Simulation summary

Calculations on the product complex of the gas-phase abstraction Pt(CH3)2(cod) + O → Pt(CH2)(CH3)(cod) + OH (triplet; cod: 1,5-cyclooctadiene) with r2SCAN-D4//ωB97X-D3(BJ) (remark: not checked against measurements) yield a H$_{rel}$ (298 K, separated reactants as zero) of -132.5 kJ/mol.
Calculations on an intermediate in the insertion TiF$_{4}$(g) + GeH$_{2}$(g) → Ti(GeH$_{2}$F)F$_{3}$(g) (singlet, with both the old and the new bonds, off the path) with ωB97M-V//ωB97X-D3(BJ) (remark: not checked against measurements) yield a H$_{rel}$ (298 K, separated reactants as zero) of -58.2 kJ/mol.
Calculations on the AlH(CH$_{3}$)Br···BBr$_{2}$CH$_{3}$ product complex formed by gas-phase ligand exchange between AlH(CH$_{3}$)$_{2}$ and BBr$_{3}$ (singlet) with ωB97M-V//ωB97X-D3(BJ) (remark: not checked against measurements) yield a H$_{rel}$ (298 K, separated reactants as zero) of -232.6 kJ/mol.
With PBE0-D3(BJ)//ωB97X-D3(BJ), we obtain for the reactant complex of the gas-phase protolysis YCl3 + (CH3)2NNH2 → Y(CH3N(CH3)NH)Cl2 + HCl (singlet) (remark: not checked against measurements) a H$_{rel}$ (298 K, separated reactants as zero) of -172.7 kJ/mol.
With ωB97M-V//ωB97X-D3(BJ), we obtain for the encounter complex for gas-phase conversion of TaH(CH$_{3}$)$_{2}$Cl$_{2}$ and BH$_{3}$ into TaH$_{2}$(CH$_{3}$)Cl$_{2}$ and BH$_{2}$CH$_{3}$ by ligand exchange (singlet) (remark: not checked against measurements) a H$_{rel}$ (298 K, separated reactants as zero) of -142.4 kJ/mol.
With PW6B95-D3(BJ)//ωB97X-D3(BJ), we obtain for the reactant-side complex (gas-phase protolysis, Ga(C$_{2}$H$_{5}$)$_{3}$ + PH$_{3}$ → Ga(C$_{2}$H$_{5}$)$_{2}$(PH$_{2}$) + C$_{2}$H$_{6}$) (singlet) (remark: not checked against measurements) a H$_{rel}$ (298 K, separated reactants as zero) of -33.5 kJ/mol.
Calculations on the product complex of the gas-phase abstraction Ru(PhEt)(chd) + F → Ru(cyclo[CH2CHCHCHCHCH])(PhEt) + HF (doublet; PhEt: ethylbenzene, chd: 1,3-cyclohexadiene) with PBE0-D3(BJ)//ωB97X-D3(BJ) (remark: not checked against measurements) yield a H$_{rel}$ (298 K, separated reactants as zero) of -232.5 kJ/mol.
With ωB97M-V//ωB97X-D3(BJ), we obtain for the reactant complex of the gas-phase ligand exchange WH2F4 + AlH3 → WH3F3 + AlH2F (singlet) (remark: not checked against measurements) a H$_{rel}$ (298 K, separated reactants as zero) of -106.9 kJ/mol.